{"compound": "Al2O3", "space_group": "P63/mmc, no. 194", "system": "neutral Va(Al) defect (6-fold site), 40-atom cell", "method": "DD-PBE0", "calculated largest Eg near the Fermi energy [eV]": 4.291, "calculated energy gap between occupied and unoccupied states [eV]": 0.000, "net μ_spin per cell [Bohr magnetons]": 3, "largest atomic spin magnetic moment [Bohr magnetons]": 0.449, "experimental value": "undoped Al2O3 (α, R-3c): band gap = 8.7 eV (single crystal)"}